First-principles data

According to DFT-PBEsol, a neutral Ti vacancy (site 1 of 3) in Ti3NbC2 [Imm2] (24-atom cell, from the pure elements) has an E_f of 4.50 eV.

At the r2SCAN+D3(BJ) level, Va_Te× in tellurium-I (27 atoms per supercell, pure elements as reference) (remark: doubtful: it includes the strain energy of another functional's geometry) shows an E_f of 0.62 eV. Measurements on Te (P3121) find a vacancy formation energy of 0.8 eV (single crystal, approximate, from quenched-in acceptor concentration attributed to vacancies, quenching).

According to DFT-PBEsol, Va_O× (site 1 of 2) in Cu2InO4Sc [P-3m1, no. 164] (32 atoms per supercell, pure elements as reference) has an E_f of 3.96 eV.

At the SevenNet-0 (machine-learned potential) level, Sn_Zn× in ordered Mg0.5Zn0.5SnO3 [R3, no. 146] (40 atoms per supercell, pure elements as reference) shows an E_f of 1.66 eV.

According to DFT-r2SCAN, B_i× in AuNi2TiZn2 [P4mm, no. 99] (24 atoms per supercell, pure elements as reference) (remark: doubtful: it includes the strain energy of another functional's geometry) has an E_f of 0.13 eV.

According to r2SCAN+rVV10, B_C× in B2CSe [R3m, no. 160] (28 atoms per supercell, pure elements as reference) (remark: doubtful: it includes the strain energy of another functional's geometry) has an E_f of 1.21 eV.

According to DFT-PBE, O_i× in platinum ditelluride [P-3m1, no. 164] (27-atom supercell, Pt-rich conditions) (remark: doubtful: it includes the strain energy of another functional's geometry) has an E_f of 0.71 eV.

At the DFT-PBE level, Va_C× (site 2 of 2) in tin monocarbide [P6_3mc, no. 186] (32-atom supercell, C-rich conditions) shows an E_f of 0.35 eV.

At the DFT-PBEsol level, In_i× in ordered In0.125Ga0.75Al0.125N [Pm, no. 6] (32 atoms per supercell, pure elements as reference) shows an E_f of 9.09 eV.

According to PET-OMat-S (machine-learned potential), Va_Sb× (next to 3 Ga and 1 In) in As2GaIn2Sb [P3m1, no. 156] (36 atoms per supercell, pure elements as reference) has an E_f of 1.95 eV.

At the DFT-r2SCAN level, Va_Ni× in AlCu2Ni [F-43m, no. 216] (32 atoms per supercell, pure elements as reference) (remark: doubtful: it includes the strain energy of another functional's geometry) shows an E_f of 0.85 eV.

According to SevenNet-l3i5 (machine-learned potential), a neutral Te-on-Cd antisite in MgCd2STe2 [I-4m2] (30-atom cell, from the pure elements) has an E_f of 1.84 eV.